{"compound": "rhombohedral GeHfN2", "space_group": "R-3m, No. 166", "method": "optB88-vdW", "formation energy [eV/atom]": -0.87}
{"compound": "Cs2TiCl6", "space_group": "Fm-3m", "system": "+0.75% shear strain between [110] and [001]", "method": "GGA-PBE", "computed smallest direct gap [eV]": 2.256}